Calculated properties

Formula; Symmetry; Method; Electron occupation of the 4d subshell per silver atom; Centre of gravity of the occupied Ag 4d states with respect to the Fermi energy [eV]; Electron occupation of the 5d subshell per gold atom; Centre of gravity of the occupied Au 5d states with respect to the Fermi energy [eV]; Electron occupation of the 5s subshell per antimony atom; Centre of gravity of the occupied Sb 5s states with respect to the Fermi energy [eV]
Ag2Au4Sb; I4/mmm; r2SCAN; 9.9; -4.65; 9.8; -4.32; 1.9; -9.21